Calculated properties

## wurtzite GaN in P63mc, Al on Ga's site next to Be on Ga's site, charge 0, spin 1/2, about Cs symmetry, nucleus: Ga with 4 N at 1.93 to 1.95 Å, 1.94 Å from the atom with the most spin, mean of 2 alike
PBEsol on HSE06 geometries results
remark: the isotropic part lacks core polarization
Fermi contact term for ⁶⁹Ga: -72.1 MHz
b(⁶⁹Ga) (axial hf term, A∥ = a + 2b): -1.31 MHz